amorphous InGaZnO₄, O atom (bonded to 1 In, 1 Ga and 2 Zn; 2.98 Å from the defect) at an O vacancy holding one H (charge +1; as H on metal; the missing O was bonded to 1 In and 3 Zn; nearest metals Zn at 1.8 Å, Zn at 2.0 Å, In at 2.2 Å, Zn at 2.6 Å and Ga at 3.3 Å)
functional: DFT-r2SCAN
remark: such values missed their lab check; a learned potential made the glass
quadrupole coupling C_Q of ¹⁷O: 3.47 MHz
field-gradient asymmetry η: 0.11